First-principles data

Task: estimate the DFT-LDA result for PtPd<sub>2</sub>Al(101) surface (I4/mcm, No. 140) (d<sub>slab</sub> = 6.7 Å).
Answer: work function 5.25 eV

Q: What does SCAN+rVV10 give for Zn<sub>2</sub>ZrF<sub>8</sub> (C2/m, No. 12) (remark: doubtful: it includes the strain energy of another functional's geometry)?
A: The formation energy is -3.19 eV per atom.

Task: estimate the DFT (PBEsol) result for Cd<sub>6</sub>SSe<sub>5</sub>(100) surface (Cmmm, No. 65) (d<sub>slab</sub> = 8.4 Å).
Answer: surface energy 0.34 J/m²

Q: What does DFT (r2SCAN) give for a neutral Pt vacancy (next to 2 Co, 8 Pt and 2 Sn) in CoPt<sub>6</sub>Sn (P4/mmm, No. 123) (supercell of 32 atoms)?
A: The mean outward shift of the defect site's first shell of neighbours is -0.041 Å and the largest shift of a host atom is 0.152 Å.